| Crystal | Space group | Case | Theory | Result |
|---|---|---|---|---|
| strontium yttrium oxide | #62 | - | HSE06 | ε∞ 3.67; min. optical phonon freq. (Γ point) 68 cm^-1; ω_max(Γ) with LO–TO splitting 635 cm^-1 |
| orthorhombic magnesium silicon nitride | #33 | gap: HSE06 | r2SCAN with the gap of HSE06, with independent particles | largest principal refractive index in the long-wavelength limit 1.98; Wemple–DiDomenico oscillator energy 10.3 eV |